Calculated properties

| crystal | case | functional | remark | isotropic hyperfine coupling a_iso of gallium-69 [MHz] | principal ⁶⁹Ga hyperfine coupling constant of smallest magnitude [MHz] | gallium-69 principal hyperfine parameter A of intermediate magnitude [MHz] | gallium-69 principal hyperfine parameter A of largest magnitude [MHz] |
|---|---|---|---|---|---|---|---|
| non-crystalline Ga2O3 | Ga atom (neighbours O at 1.89, 1.90, 1.93, 1.96 and 1.99 Å; nearest metal Ga at 2.94 Å; 4.72 Å from the defect) at an O vacancy (charge +1; the missing O was bonded to 3 Ga; nearest metals Ga at 1.7 Å, Ga at 1.9 Å, Ga at 2.5 Å, Ga at 3.0 Å and Ga at 3.5 Å) | DFT (r2SCAN) | not checked against measurements; a learned potential made the glass; this method's Ga and In couplings were 30 to 70% too small in two measured radicals; the isotropic part lacks core polarization; this form is never the stable one in HSE06 | 60.6 | 57.0 | 57.7 | 67.0 |